Ca-Au-Bi compound Ca2AuBi (Fm-3m, No. 225), (110)-oriented surface, 10.6 Å film
functional: HSE12
remark: doubtful: it includes the strain energy of another functional's geometry
specific surface energy: 0.60 J/m²

Mg-Zn-In compound Mg3Zn2In (P4/mmm, No. 123), (110)-oriented surface, 4.6 Å film
functional: PET-OMat-S (machine-learned potential)
specific surface energy: 0.57 J/m²

Sr3SiO (Pnma, No. 62), (001)-oriented surface, 3.5 Å film
functional: HSE
specific surface energy: 0.68 J/m²

strontium copper arsenide SrCu2As2 (P4/nmm, No. 129), (100)-oriented surface, 10.6 Å film
functional: HSE12s
remark: doubtful: it includes the strain energy of another functional's geometry
specific surface energy: 0.75 J/m²

Sb5Se8 (F-43m, No. 216), (001)-oriented surface, 17.5 Å film
functional: r²SCAN
remark: doubtful: the cells may differ in a second way, such as a distortion that only some of them made, so their differences needn't come from the stated change
specific surface energy: 0.10 J/m²

MgSO4 (I-4, No. 82), (100)-oriented surface, 13.1 Å film
functional: DFT-LDA
remark: doubtful: it includes the strain energy of another functional's geometry
specific surface energy: 0.48 J/m²

Mg-Ag-In compound Mg2Ag2In (P4/mbm, No. 127), (100)-oriented surface, 3.8 Å film
functional: HISS
remark: doubtful: it includes the strain energy of another functional's geometry
specific surface energy: 0.82 J/m²

strontium palladium silicide SrPd2Si2 (I4/mmm, No. 139), (100)-oriented surface, 10.7 Å film
functional: AM05
remark: doubtful: it includes the strain energy of another functional's geometry
specific surface energy: 1.19 J/m²